amorphous InGaZnO4 of low density (5.53 g/cm³), Zn atom (bonded to 5 O; 3.78 Å from the defect) at an O vacancy holding two H (charge 0; as two H on metals; the missing O was bonded to 4 In; nearest metals In at 2.1 Å, In at 2.3 Å, In at 2.3 Å, In at 2.5 Å and Zn at 3.5 Å) / LAK on r2SCAN geometries (remark: such values missed their lab check; a learned potential made the glass; the structure isn't a minimum in HSE06; the sign means little, as η is near 1) / electric quadrupole interaction constant C_Q(⁶⁷Zn) -6.4 MHz